Computed values

Crystal; Symmetry; System; Functional; Remark; E_vac − E_CBM [eV]; measured
ordered ZrNCl0.75I0.25; -; two-dimensional structure; r2SCAN+D3(BJ)-ATM; doubtful; 4.6; -
ordered Cd0.5Zn0.5Se0.5Te0.5 (11-20); #156; 4.3 Å slab; DFT-PBE; -; 3.3; -
Al2CS (11-20); #156; 6.9 Å slab; HSE06@PBE; -; 3.0; -
WPCl; -; sheet; DFT-HSE06; doubtful; 5.2; -
MoSSe; #164; two-dimensional structure, 2-layer stack; rev-vdW-DF2; -; 4.8; -
CuAgBr2 (11-20); #160; 4.1 Å slab; PBE+D3(BJ); -; 3.6; -
KMgBi (100); #129; 12.2 Å slab; DFT-r2SCAN; -; 2.8; -
AlN; Fm-3m; (001) surface, 8.1 Å film; DFT-PBEsol; -; 1.5; AlN (wurtzite, P63mc): electron affinity = 1.9 eV (298 K)